DFT results

Calculations on a (101)-oriented slab of NiFe (ca. 8 Å thick) with GGA-PBE yield a density of states within about 0.2 eV of the Fermi energy of 0.928 states/eV per atom, a spin polarization P close to the Fermi level of -63.88 % and a maximum atom-resolved spin moment of 2.826 μB. With EAM (force field), we obtain for tetragonal W$_4$Ag (I4/mmm) a shear modulus (VRH average) of 112.9 GPa, a modulus of elasticity (Hill average) of 295.6 GPa, a single-crystal elastic constant C11 of 442.4 GPa, a single-crystal elastic constant C12 of 205.3 GPa, a single-crystal elastic constant C13 of 206.6 GPa and a single-crystal elastic constant C33 of 276.7 GPa. With SCAN, we obtain for the (001) surface plane of rock-salt TaC (Fm$\bar{3}$m) (d$_{slab}$ = 11.2 Å) a calculated E$_{gap}$ of 0.00 eV. Calculations on monoclinic AlGaO$_3$ with GGA-PBE yield a V/N of 9.8 Å³ per atom.